Computed values

When O at the hcp Ru Σ7(0001) twist boundary (number of solute atoms per unit GB area = 0.75 nm⁻²) is calculated with RPBE (remark: the same calculation in r2SCAN missed its lab check), the min. E_seg, E(most stable segregation site) − E(most stable site in bulk Ru) is -1.15 eV.